Simulation summary

crystal	space group	method	atomic volume [Å^3/atom]
In2SiO5	C2/c	r2SCAN	12